At the r²SCAN+D3(BJ) level, a neutral interstitial Cu atom (Cu_i) in NbVI6 in P-31m, No. 162 (24-atom cell) (remark: doubtful: the run may have ended in a false, metastable or unconverged electronic or spin state) shows a M_tot per cell of 6.99 Bohr magnetons.
At the HSE06 hybrid DFT level, a neutral vacancy on the Sc sublattice (VSc) in Sc3PtGa5 in P-62m, No. 189 (27-atom cell, from the pure elements) (remark: doubtful: it includes the strain energy of another functional's geometry) shows a defect formation energy of 3.5 eV.
According to r2SCAN meta-GGA, the Ba4Ag2O(100) surface in P21/m, No. 11 (14.6 Å film) has a theoretical energy gap of 0.0 eV.
According to rev-vdW-DF2, S replacing As (SAs) (site 3 of 4) in In2Al5P3As4 in R3m, No. 160 (1 in 12) (remark: doubtful: it includes the strain energy of another functional's geometry) has an energy of substitution of 0.1 eV.
At the DFT (PBEsol) level, SrMg3ZnO5 in Cm shows an effective mass of electrons of 0.33 m_0.
At the r2SCAN meta-GGA level, the zinc metasilicate(001) surface in Pnma, No. 62 (9.6 Å film) shows an electron affinity (EA) of 3.8 eV.
At the PET-OMat-S (machine-learned potential) level, Fe3Al4 in C2/m shows a formation energy from the elements of -0.3 eV per atom.
At the HSE06 hybrid DFT level, Cu2HgGeTeS3 in Cm, No. 8 shows a median energy of optical transitions of 4.430 eV.
According to DFT-LDA, Cr replacing Al (CrAl) in D019 trititanium aluminide (1 in 6) (remark: doubtful) has an energy of substitution of 2.2 eV.
According to HSE06 hybrid DFT, CaSnZn2O4 in Pmm2 has a formation energy from the elements of -1.7 eV per atom.
At the HSE06 hybrid DFT level, Ni2Si3 in P63/mmc shows a density of electronic states g(E) within roughly 0.4 eV on either side of the Fermi level of 0.215 states/eV per atom.
At the r²SCAN+SOC level, the (100) surface of CaSc2Pd2 in P4/mbm (7.8 Å film) shows a work function φ of 3.5 eV.